According to HSE06 ΔSCF on r2SCAN+rVV10 geometries, a surface Y atom (bonded to 5 O, and to C of the adsorbate; 1.3 Å below the adsorbate-free surface's top heavy atom) beside the adsorbed product of the step OH* + aniline → NHPh* + H2O on surface-hydroxylated bixbyite-structured Y2O3(111) bearing 3.1 bridge-bonded OH per nm² (coverage 0.52 per nm²) (remark: its lab check passed, but had no case like this; the product may have lower forms; less sure for a transition metal in a compound) has a core-level Y 3d5/2 binding-energy shift (relative to the substrate's own line) of 0.17 eV.